DFT results

We ran GGA-PBEsol on the RhGa4 (001) surface (P-421c, no. 114) (slab thickness = 6.5 Å) and found that its density of states within about 0.2 eV of the Fermi level is 0.529 states/eV per atom.
We ran r²SCAN+D3(BJ)+SOC on a neutral Pt vacancy (V_Pt) (site 1 of 3) in Sr2Pt4AlGe3 (P-4m2, no. 115) (30-atom supercell, elemental reference states) (remark: doubtful: it includes the strain energy of another functional's geometry) and found that its formation energy is 1.3 eV.
We ran r²SCAN+D3(BJ) on a neutral Te vacancy (V_Te) in Y4C2Te (P21/m, no. 11) (28-atom supercell) and found that its density of states within about 0.4 eV of the Fermi level is 0.535 states/eV per atom.
We ran EAM (force field) on Pd2AuCu2 (C2/m, no. 12) and found that its bulk modulus is 154 GPa.
We ran r²SCAN+rVV10 on the (010) surface of TaCo (Cmcm) (8.3 Å film) and found that its surface energy is 3.3 J/m².
When the Zr2Si (100) surface (I4/mmm, no. 139) (slab thickness = 9.7 Å) is calculated with HSE (remark: doubtful: it includes the strain energy of another functional's geometry), the surface energy is 2.0 J/m².
When a sheet of PoBiBr (P3m1) (3 layers) is calculated with PET-MAD-S 1.6+D3(BJ) (machine-learned potential), the cleavage energy is 0.4 J/m².
When the KNaCdSnS4 (100) surface (I-4, no. 82) (slab thickness = 17.4 Å) is calculated with HSE, the surface energy is 0.3 J/m².
When InAlGaBP4 (Pm, no. 6) is calculated with HSE, the density is 3.729 g/cm³, the mean distance to the nearest neighbour is 2.197 Å, the lattice constant a is 6.562 Å, the lattice constant b is 3.768 Å, the lattice constant c is 6.601 Å and the β of the conventional cell is 109.1 °.
We ran HSE06+D3(BJ) on Sc on the Mg site (Sc_Mg) in MgVI4 (R-3m, no. 166) (site fraction 1/4) (remark: doubtful: it includes the strain energy of another functional's geometry) and found that its substitution energy is 0.2 eV.
We ran LDA on the (001) surface of Ti5O2 (C2/c) (5.4 Å film) and found that its work function is 3.1 eV.
When a slab cut parallel to the (001) plane of GeTe2 (slab thickness of about 12 Å) is calculated with r²SCAN, the ionization potential is 5.4 eV.
We ran HISS on Cl on the Se site (Cl_Se) (site 3 of 7) in Ga8TeSe7 (P1, no. 1) (site fraction 1/14) and found that its theoretical widest gap near the Fermi level is 0.419 eV and its theoretical gap between filled and empty levels is 0.000 eV.
We ran r²SCAN on the NaCuZrTe3 (100) surface (Pnma, no. 62) (slab thickness = 7.4 Å) and found that its mean distance to the nearest neighbour is 2.789 Å, its distance between the film's outermost nuclei is 5.256 Å and its shortest distance between two atoms is 2.628 Å.
When Bi on the Ru site (Bi_Ru) in B2 VRu (Pm-3m, no. 221) (site fraction 1/16) is calculated with HSE, the density of states within about 0.4 eV of the Fermi level is 0.784 states/eV per atom.
We ran vdW-DF-cx on a slab cut parallel to the (100) plane of Cs2MoOF5 (thickness ≈ 10 Å, indexed as {110} in the underlying cubic cell) and found that its largest spin moment on one atom is 0.809 μB.